Calculated properties

| Compound | Symmetry | Case | Theory | Remark | net magnetization [Bohr magnetons per atom] | measured |
|---|---|---|---|---|---|---|
| Ca4ScV2O9 | Fmm2, orthorhombic | - | PBE+U | - | 0.00 | - |
| CsMnPO4 | Pnma | - | DFT (r2SCAN) | - | 0.00 | - |
| Mn5Pt3Ni2 | P4/mmm, tetragonal | - | DFT (PBE) | - | 2.14 | - |
| CoRhAs | P-62m, hexagonal | at 6 GPa | DFT (LDA) | - | 0.34 | - |
| Fe5Mn3 | Im-3m | - | DFT (LDA) | - | 1.66 | - |
| TiReS2Se2 | P-6m2, hexagonal | - | DFT (LDA) | - | 0.03 | - |
| Mn2FeTe3 | R32, rhombohedral | -2.25% (0001) biaxial strain | DFT (LDA) | - | 1.52 | - |
| W3Mn3B4 | Amm2, orthorhombic | +3% uniaxial deformation along [001] | LAK | - | 0.74 | - |
| Li2MnCoAs2 | P-4m2, tetragonal | +1.2% (001) biaxial strain | DFT (PBEsol) | doubtful | 0.24 | - |
| TiMoN2 | P3m1, trigonal | -1% (0001) biaxial strain | DFT (PBE) | - | 0.04 | - |
| CaCr4S8 | R-3m, rhombohedral | ferromagnetic | DFT (PBEsol) | - | 0.77 | - |
| Co5Pt2Cu | P3m1, trigonal | - | DFT (PBEsol) | - | 1.11 | - |
| Fe2RhNi | P4/mmm, tetragonal | +0.75% uniaxial deformation along [001] | DFT (PBE) | - | 1.89 | - |
| Mn3SnC | Pm-3m, cubic | - | vdW-DF2 | - | 0.61 | saturation moment per atom 0.42 μB (perovskite, ferromagnetic, per Mn atom) |
| Co2Pt2PbGe | P-6m2, hexagonal | - | DFT (r2SCAN) | - | 0.60 | - |
| CaFe2Si2O8 | P-3c1, trigonal | - | DFT (r2SCAN) | - | 0.00 | - |
| LaNi4Al8 | I4/mmm | - | DFT (PBE) | - | 0.00 | - |
| GdRh2Cu2Ga8 | Fmmm | - | PBE+U | - | 0.00 | - |
| NaLi2MnF6 | P2_1/c, monoclinic | - | DFT (r2SCAN) | - | 0.40 | - |
| manganese aluminum | Pm-3m, cubic | - | DFT (PBE) | - | 0.99 | - |
| BaPbRu2O6 | P4/mmm, tetragonal | - | DFT (r2SCAN) | doubtful | 0.42 | - |
| HfV3N4 | Cmmm, orthorhombic | - | vdW-DF-C09 | - | 0.12 | - |
| La3TiSc2O9 | Cmmm | - | DFT (PBEsol) | - | 0.04 | - |
| CaFe2Si4O12 | C2 | - | DFT (PBEsol) | not the ground state | 0.53 | - |
| rutile-type cobalt(II) fluoride | - | -0.8% (001) biaxial strain | r²SCAN+rVV10 | - | 1.00 | - |
| Bi2TiAlO6 | Amm2, orthorhombic | - | r²SCAN+rVV10 | - | 0.07 | - |
| FeCoGe2 | P21 | - | DFT (LDA) | - | 0.26 | - |
| manganese sulfide | I-4m2, tetragonal | +2% (001) biaxial strain | r²SCAN+rVV10 | - | 0.00 | - |
| KMnBi | P4/nmm, tetragonal | - | r²SCAN+rVV10 | - | 0.00 | - |
| CoCdO2 | R-3m, rhombohedral | lattice fixed to that of CoNiO2 | RPBE | - | 0.75 | - |
| Mn2ZnS3 | Immm, orthorhombic | +4.5% strain along [001], no Poisson relaxation | DFT (PBEsol) | not the ground state | 1.49 | - |
| distrontium rhodate | I4/mmm, tetragonal | at 6 GPa | DFT (PBE) | - | 0.15 | - |